DFT results

r2SCAN+rVV10 gives a substitutional lithium impurity at the cadmium site (Li_{Cd}) in orthorhombic cadmium diphosphide (1 in 8) (remark: doubtful) a net spin moment of the cell of 0.036 μB and a largest spin moment on one atom of 0.004 μB.